{"compound": "monolayer WSe2 on a polar monolayer of α-In2Se3-type Ga2Se3", "system": "2×2 on √3×√3 cells, rotated by 30°, the polar layer strained to fit, as the polar layer's dipole switches from away from WSe2 to toward it", "method": "rev-vdW-DF2", "remark": "not checked against measurements; sensitive to the choice of valence shells", "energy change per unit area [meV/Å²]": 1.20}
{"compound": "monolayer GaS on a polar monolayer of CuGaP2Se6", "system": "√3×√3 on 1×1 cells, rotated by 30°, the polar layer strained to fit, as the polar layer's dipole switches from away from GaS to toward it", "method": "r2SCAN+rVV10", "remark": "not checked against measurements", "energy change per unit area [meV/Å²]": -0.96, "change in electrostatic potential difference (top vacuum minus bottom vacuum) [V]": 0.679, "shift of the GaS conduction band minimum relative to that of the polar layer [eV]": -0.380, "variation of the average electric potential at the GaS atomic positions, measured from the corresponding polar-layer average [V]": 0.316}
{"compound": "heterostructure of monolayer HfSe₂ on polar monolayer CuBiP₂Se₆", "system": "√3×√3 on 1×1 coincidence cells with 30° rotation, polar layer strained, dipole flipped from away from HfSe₂ to toward it", "method": "HSE06-D3(BJ) on r2SCAN+rVV10 geometries", "remark": "not checked against measurements; probably too large, from the D3 term", "energy change per unit area [meV/Å²]": -1.83}
{"compound": "single-layer H-MoTe₂ atop polar single-layer CuBiP₂S₆", "system": "√3×√3 on 1×1 cells, rotated by 30°, the polar layer strained to fit, as the polar layer's dipole switches from away from H-MoTe2 to toward it", "method": "HSE06-D3(BJ) on r2SCAN+rVV10 geometries", "remark": "not checked against measurements; probably too large, from the D3 term", "energy change per unit area [meV/Å²]": -3.48}
{"compound": "monolayer ZrSe2 on a polar monolayer of α-In2Se3-type Al2Se3", "system": "1×1 on 1×1 cells, the polar layer strained to fit, as the polar layer's dipole switches from away from ZrSe2 to toward it", "method": "optB86b-vdW", "remark": "not checked against measurements; rough, as the gap is nearly or fully closed; sensitive to the choice of valence shells", "energy change per unit area [meV/Å²]": 0.17}
{"compound": "ZrS₂/In₂Te₃ heterobilayer with polar α-In₂Se₃-type In₂Te₃", "system": "2×2 on √3×√3R30° supercell, mismatch taken by the polar layer, difference toward-ZrS₂ minus away-from-ZrS₂ dipole", "method": "rev-vdW-DF2", "remark": "not checked against measurements; rough, as the gap is nearly or fully closed; sensitive to the choice of valence shells", "energy change per unit area [meV/Å²]": -0.63}